DFT results

CdMgS4Zn2 in I-42m, No. 121, substitutional aluminum impurity at the zinc site, substituted fraction x = 1/8
functional: MACE-MPA-0 (machine-learned potential)
substitution energy: -0.30 eV